Simulation summary

YInAlGaO₆ (R3) was studied in PBE+D2 (remark: doubtful: it includes the strain energy of another functional's geometry), where its ΔH_mix relative to YInGa₂O₆ (R3) and YInAl₂O₆ (R3) equals -5.503 meV atom⁻¹.